Calculated properties

## arsenolite (arsenic trioxide) (No. 227)
HSE results
computed least direct gap: 5.47 eV
computed band gap with spin-orbit coupling: 5.39 eV
lab value: band gap 4.0 eV (senarmontite type)

## CrCoRuAl (No. 216)
HSE results
computed least direct gap: 0.50 eV

## RbY2AgSe4 (No. 63)
HSE results
computed least direct gap: 2.17 eV
computed band gap with spin-orbit coupling: 1.93 eV

## Sr2SmPaO6 (No. 14)
HSE results
remark: 4f levels left out
computed least direct gap: 5.55 eV
computed band gap with spin-orbit coupling: 5.07 eV
computed least direct gap with spin-orbit coupling: 5.19 eV

## CsRaSiO3(OH) (No. 4)
HSE results
computed least direct gap: 5.27 eV
computed band gap with spin-orbit coupling: 5.26 eV
computed least direct gap with spin-orbit coupling: 5.26 eV

## KLa5C2Cl10 (P21/c)
HSE results
computed least direct gap: 2.85 eV
computed band gap with spin-orbit coupling: 2.84 eV

## ordered Cs0.5K0.5ClF (No. 107)
r²SCAN results
computed least direct gap: 3.38 eV

## K(H2)(SH) (No. 26)
HSE results
computed least direct gap: 4.94 eV
computed band gap with spin-orbit coupling: 4.70 eV